Calculations on a F substitutional on O in zinc metavanadate (space group #60) (8d (0.25, 0.36, 0.4), at the defect's most favourable chemical potentials) with r2SCAN with HSE06 band edges (remark: further charges may be stable) yield a formation energy with the Fermi level at midgap of -0.67 eV.
With r2SCAN+rVV10 shifted to the HSE06 gap, we obtain for RbScPuCl6 (space group #163) a real refractive index (589 nm) of 0.69.
Calculations on Sr(N3)2 (space group Fddd) (at 300 K) with r2SCAN yield a phonon thermal conductivity along the a axis of 2.7 W/(m·K), a κph ∥ b of 3.0 W/(m·K) and a lattice thermal conductivity κl in the c direction of 1.9 W/(m·K).
Calculations on SrCa3Si2 (space group #26) with r2SCAN + spin-orbit coupling (remark: The undoped crystal's own electrons and holes change the coefficient by 10 μV/K or more up to 10¹⁸ per cm³ at 600 K and up to 10¹⁹ at 900 K, and the second set's often at heavier doping and lower temperature too. Those values, of which some even have their sign reversed, hang on the gap, and on giving electrons and holes the same relaxation time. r2SCAN usually makes a gap too narrow. HSE06 gives these bands a gap of 0.81 eV) yield a Sc (undoped, 300 K) of 593 uV/K.
With r2SCAN, we obtain for Y3Co2Sn4 (space group C2/m) a ΘCW of -169 K.
With r2SCAN + spin-orbit coupling, we obtain for LiTaO2 (space group #194) an undoped conductivity σ divided by scattering time τ at 900 K of 5.4e-05 ×10¹⁸ per Ω m s.
Calculations on Sc8Ni2Pt (space group #12) with r2SCAN yield a main component Vzz of the EFG tensor at Pt of 8.80 ×10²¹ V/m² and an EFG asymmetry (Pt) of 0.81.
Calculations on LaCu2Au10 (space group #69) with r2SCAN yield a main component Vzz of the EFG tensor at La of 0.35 ×10²¹ V/m² and an EFG asymmetry (La) of 0.80.